compound; system; theory; remark; Fermi level above the amorphous In3GaZn2O8 VBM at which charge states 0 and -1 have equal formation energy [eV]
C_O with added H near the a-Al2O3/a-In3GaZn2O8 interface; 0.3 Å from interface 1 on the amorphous Al2O3 side; HSE06; "one site in one model; a metastable level; the glass itself may hold the carrier; this method missed its lab check"; 1.72